Computed values

HSE06 predicts that Ti2NbGe6 (C222) has a calculated band gap of 0.00 eV.

PBEsol+D3(BJ) predicts that the (11-20) rhombohedral BaSrSeTe surface (#160) (7.0 Å slab) has a calculated band gap of 1.04 eV.